First-principles data

DFT-PBEsol run on OH-terminated α-cristobalite SiO2(101) with 4.9 single Si-OH groups per nm², band of the O-H stretch of hydrogen-bonded OH bonded to Al and Si (one mode per cell) at the reacting site after the step Al-O-H* + HfCl4 → Al-O-HfCl3* + HCl (earlier: AlMe3 monomer binds at O-H and loses Me as CH4, then H2O replaces the grafted group's Me with OH, releasing CH4 (twice)), 1.6 nm² per periodic cell (remark: not checked against measurements; the product may have lower forms) finished: infrared intensity (per cell, field normal to the surface) = 280 km/mol